Simulation summary

A Zn_Ge center in argutite (GeO2) (charge -1, spin 1/2, about D2h symmetry, nucleus: Ge with 6 O at 1.84 to 1.93 Å, 2.87 Å from the atom with the most spin, mean of 2 alike) was studied in r2SCAN on HSE06 geometries, where its e²qQ/h of ⁷³Ge equals -23.0 MHz and its local spin population from Voronoi analysis equals -0.003 electrons.
Within r2SCAN on HSE06 geometries, Ge on Al's site next to Mg on Al's site in wurtzite AlN (P63mc) (charge +1, spin 1/2, about Cs symmetry, nucleus: Ge with 4 N at 1.85 to 1.88 Å, part of the defect, 4.95 Å from the atom with the most spin) is found to have an e²qQ/h of ⁷³Ge of 5.85 MHz and a local spin population from Voronoi analysis of 0.001 electrons.
F_i-Ge_Zr in monoclinic ZrO2 (charge 0, spin 1/2, about C1 symmetry, nucleus: Ge with 4 O at 1.80 to 1.83 Å, part of the defect, 3.57 Å from the atom with the most spin) was studied in DFT-HSE06 (remark: a lower, rearranged state exists), where its e²qQ/h of ⁷³Ge equals -32.9 MHz, its EFG asymmetry parameter η equals 0.12 and its local spin population from Voronoi analysis equals 0.000 electrons.